Calculated properties

Al₂S₃ (R3̄c, No. 167), neutral native Al interstitial (Alᵢ), 30 atoms/cell
functional: PBEsol
calculated largest eigenvalue gap in the neighborhood of the Fermi level: 1.137 eV
calculated E_LUMO − E_HOMO: 0.000 eV
experiment: undoped Al2S3 (wurtzite): band gap 4.1 eV (298 K)

ordered Hf₀.₅Zr₀.₅Cl₄ (P2, No. 3)
functional: r2SCAN+D3(BJ)
enthalpy of formation: -2.15 eV per atom

4H-SnS2 (P63mc), sheet, 2 layers
functional: PBE+D3
E_vac − E_VBM: 6.88 eV
experiment: SnS2 (P-3m1): ionisation energy 6.44 eV (single crystal, 300 K, slight surface contamination, possible band bending, XPS)

ZrGeSb(100) surface (P4/nmm, No. 129), slab thickness = 9.5 Å
functional: PBE
remark: doubtful: it includes the strain energy of another functional's geometry
surface energy: 1.31 J m-2

ordered BiBr₀.₅I₂.₅ (Cm, No. 8)
functional: PET-OMAD-S+D3(BJ) (machine-learned potential)
enthalpy of formation: -0.85 eV per atom

ordered CdSe₀.₅Te₀.₅ (P3m1, No. 156), neutral Se-site vacancy (V_Se), relative to the pure elements, supercell of 36 atoms
functional: PBE+D4
remark: doubtful: it includes the strain energy of another functional's geometry
formation energy E_f: 2.69 eV

Ga₂AlAs₂Sb(100) surface (I4̄m2, No. 119), slab thickness = 4.2 Å
functional: PBE
E_vac − E_VBM: 4.97 eV

Zr₄Nb₂C₃N₃ (Pm, No. 6)
functional: PET-OMat-S (machine-learned potential)
enthalpy of formation: -1.25 eV per atom

PbSi₂Ge₃ (Cm, No. 8)
functional: PET-OMat-S (machine-learned potential)
G_Hill: 31.86 GPa
E_Hill: 79.55 GPa

ordered ScAl₀.₅Ga₀.₅O₃ (R3, No. 146)
functional: SevenNet-l3i5 (machine-learned potential)
remark: doubtful: the cell and its end members may not have kept one structure
mixing energy relative to ScGaO₃ and ScAlO₃ in the R32 structure: -2.221 meV per atom

NaKHCl (I4̄m2, No. 119)
functional: PBEsol
ρ: 1.772 g/cm^3
mean NN distance: 2.649 Å
a-axis lattice constant: 5.773 Å
c: 11.08 Å
average bond length from Cl to its 6 closest atoms: 2.920 Å
average bond length from H to its 6 closest atoms: 2.785 Å

K3Ag6NbP2S12 (I222)
functional: MACE-MPA-0 (machine-learned potential)
volume per atom: 24.1 Å^3/atom

VWSi₂C₄ (P3m1, No. 156), neutral C-site vacancy (v_C) (next to 3 Si and 1 V), 32 atoms/cell
functional: PBE
DOS near EF (about ±0.4 eV): 0.481 states/eV per atom

GaBSb₂ (P4̄m2, No. 115), neutral Sb on the Ga site (Sb_Ga), relative to the pure elements, supercell of 64 atoms
functional: SevenNet-0+D3(BJ) (machine-learned potential)
formation energy E_f: 0.62 eV

ZnSiCS (R3m, No. 160), two-dimensional structure, 1 layer thick
functional: LDA
DOS near EF (about ±0.2 eV): 0.277 states/eV per atom

PbSnSSe(112̄0) surface (R3m, No. 160), slab thickness = 12.6 Å
functional: PBEsol
electron affinity: 3.55 eV